Calculated properties

| compound | system | functional | remark | result |
|---|---|---|---|---|
| a-InGaZnO4 (low density, 5.24 g/cc) | O atom (bonded to 2 In and 1 Ga; 3.60 Å from the defect) at an O vacancy (charge 0; the missing O was bonded to 1 In, 1 Ga and 1 Zn; nearest metals Ga at 1.5 Å, In at 1.9 Å, Zn at 3.0 Å, Zn at 3.4 Å and Zn at 3.7 Å) | HSE06 on r2SCAN geometries | such values missed their lab check; a learned potential made the glass | quadrupole coupling C_Q of ¹⁷O 4.77 MHz |
| amorphous In-Zn-O with In:Zn = 1:1 | O atom (bonded to 1 In and 3 Zn at 1.91 to 2.18 Å), pristine structure from quench run 3 | HSE06 on r2SCAN geometries | such values missed their lab check; a learned potential made the glass | quadrupole coupling C_Q of ¹⁷O 1.88 MHz |
| amorphous mixed oxide of indium, gallium and zinc in the atomic proportions 2:1:1 | O atom (bonded to 1 In and 3 Zn; 3.30 Å from the defect) at an O vacancy (charge +2; the missing O was bonded to 1 In, 1 Ga and 2 Zn; nearest metals Zn at 1.9 Å, Ga at 2.0 Å, In at 2.0 Å, Zn at 2.7 Å and Zn at 3.7 Å) | LAK on r2SCAN geometries | such values missed their lab check; a learned potential made the glass; includes a lasting rearrangement of the glass | quadrupole coupling C_Q of ¹⁷O 1.39 MHz |
| amorphous Ga-Zn-O with Ga:Zn = 2:1 | O atom (bonded to 3 Ga; 3.09 Å from the defect) at an O vacancy (charge +2; the missing O was bonded to 3 Ga; nearest metals Ga at 2.0 Å, Ga at 2.2 Å, Ga at 2.4 Å, Zn at 3.1 Å and Ga at 3.1 Å) | r²SCAN | such values missed their lab check; a learned potential made the glass | quadrupole coupling C_Q of ¹⁷O 6.08 MHz; field-gradient asymmetry η 0.39 |
| amorphous In-Ga oxide (In:Ga = 1:1) | O atom (bonded to 1 In and 2 Ga; 3.16 Å from the defect) at an O vacancy (charge +2; the missing O was bonded to 1 In and 2 Ga; nearest metals Ga at 1.9 Å, In at 2.5 Å, Ga at 2.7 Å, In at 3.4 Å and Ga at 3.5 Å) | r²SCAN | such values missed their lab check; a learned potential made the glass; includes a lasting rearrangement of the glass | quadrupole coupling C_Q of ¹⁷O 4.25 MHz; field-gradient asymmetry η 0.65 |
| amorphous mixed oxide of indium, gallium and zinc in the atomic proportions 5:1:6 | O atom (bonded to 2 In and 2 Zn; 3.61 Å from the defect) at interstitial H (charge +1; as a hydroxyl; nearest metals Zn at 2.2 Å, Zn at 2.5 Å, In at 2.6 Å, In at 2.7 Å and Ga at 2.9 Å) | r²SCAN | such values missed their lab check; a learned potential made the glass | quadrupole coupling C_Q of ¹⁷O 2.14 MHz; field-gradient asymmetry η 0.79 |
| amorphous mixed oxide of indium, gallium and zinc in the atomic proportions 4:2:3 | O atom (bonded to 1 In, 1 Ga and 2 Zn; 3.88 Å from the defect) at an O vacancy holding two H (charge 0; as two H on metals; the missing O was bonded to 3 In; nearest metals In at 2.0 Å, In at 2.2 Å, In at 2.3 Å, Ga at 3.0 Å and Zn at 3.1 Å) | LAK on r2SCAN geometries | such values missed their lab check; a learned potential made the glass | quadrupole coupling C_Q of ¹⁷O 3.68 MHz |
| amorphous In-Ga-O with In:Ga = 3:1 | O atom (neighbours In at 2.04 Å (which has 6 O), In at 2.06 Å (5 O), In at 2.07 Å (3 O); 3.63 Å from the defect) at an O vacancy (charge 0; the missing O was bonded to 4 In; nearest metals In at 1.8 Å, In at 2.2 Å, In at 2.3 Å, In at 2.4 Å and Ga at 3.6 Å) | HSE06 on r2SCAN geometries | such values missed their lab check; a learned potential made the glass | quadrupole coupling C_Q of ¹⁷O 4.99 MHz; field-gradient asymmetry η 0.54 |
| amorphous mixed oxide of indium, gallium and zinc in the atomic proportions 1:1:2 | O atom (bonded to 1 In, 1 Ga and 2 Zn; 3.24 Å from the defect) at interstitial H (charge +1; as a hydroxyl; nearest metals Zn at 2.5 Å, Zn at 2.6 Å, In at 2.7 Å, In at 2.8 Å and Ga at 2.9 Å) | r²SCAN | such values missed their lab check; a learned potential made the glass; includes a lasting rearrangement of the glass | quadrupole coupling C_Q of ¹⁷O 2.58 MHz; field-gradient asymmetry η 0.86 |
| amorphous In-Zn-O with In:Zn = 1:3 | O atom (bonded to 3 In and 1 Zn; 2.82 Å from the defect) at interstitial H (charge -1; as a hydroxyl; nearest metals Zn at 2.2 Å, Zn at 2.4 Å, Zn at 2.4 Å, In at 2.6 Å and Zn at 2.7 Å) | r²SCAN | such values missed their lab check; a learned potential made the glass; it may ionize in a larger cell; metals trap two of the electrons, and in HSE06 such forms are almost never as stable as charge +1; includes a lasting rearrangement of the glass; the sign means little, as η is near 1 | quadrupole coupling C_Q of ¹⁷O 2.07 MHz; field-gradient asymmetry η 0.98 |
| amorphous In-Ga-Zn oxide (In:Ga:Zn = 5:1:3) | O atom (bonded to 4 In; 3.73 Å from the defect) at an O vacancy holding two H (charge +2; as one H on metal and a hydroxyl; the missing O was bonded to 3 In and 1 Zn; nearest metals In at 2.0 Å, In at 2.5 Å, In at 2.6 Å, Zn at 2.6 Å and In at 3.6 Å) | HSE06 on r2SCAN geometries | such values missed their lab check; a learned potential made the glass | quadrupole coupling C_Q of ¹⁷O 2.52 MHz |
| amorphous mixed oxide of indium, gallium and zinc in the atomic proportions 3:1:2 | O atom (bonded to 2 In, 1 Ga and 1 Zn; to 1 In, 1 Ga and 2 Zn without the defect; 3.08 Å from the defect) at an O vacancy (charge +2; the missing O was bonded to 2 In and 1 Ga; nearest metals In at 2.2 Å, In at 2.5 Å, Ga at 3.0 Å, Ga at 3.1 Å and In at 3.3 Å) | r²SCAN | such values missed their lab check; a learned potential made the glass; includes a lasting rearrangement of the glass | quadrupole coupling C_Q of ¹⁷O -1.71 MHz; field-gradient asymmetry η 0.68 |
| amorphous In-Ga-O with In:Ga = 2:1 | O atom (bonded to 4 In at 2.08 to 2.40 Å), pristine structure from quench run 2 | r2SCAN with semicore states | such values missed their lab check; a learned potential made the glass | quadrupole coupling C_Q of ¹⁷O 2.42 MHz |
| amorphous In-Ga-Zn oxide (In:Ga:Zn = 4:1:1) | O atom (bonded to 2 In and 1 Ga; 2.80 Å from the defect) at an O vacancy (charge +2; the missing O was bonded to 4 In; nearest metals In at 2.3 Å, In at 2.3 Å, In at 2.5 Å, In at 2.6 Å and Ga at 3.7 Å) | LAK on r2SCAN geometries | such values missed their lab check; a learned potential made the glass | quadrupole coupling C_Q of ¹⁷O 4.43 MHz |
| amorphous In-Ga-Zn oxide (In:Ga:Zn = 1:1:4) | O atom (bonded to 2 Ga and 1 Zn at 1.86 to 2.06 Å), defect-free, quenched sample 3 | HSE06 on r2SCAN geometries | such values missed their lab check; a learned potential made the glass | quadrupole coupling C_Q of ¹⁷O 4.32 MHz |
| amorphous Ga-Zn-O with Ga:Zn = 5:1 | O atom (bonded to 3 Ga; 2.51 Å from the defect) at interstitial H (charge -1; as a hydroxyl; nearest metals Zn at 2.4 Å, Ga at 2.4 Å, Ga at 2.9 Å, Ga at 3.1 Å and Ga at 3.6 Å) | LAK on r2SCAN geometries | such values missed their lab check; a learned potential made the glass; metals trap two of the electrons, and in HSE06 such forms are almost never as stable as charge +1; includes a lasting rearrangement of the glass | quadrupole coupling C_Q of ¹⁷O 5.03 MHz |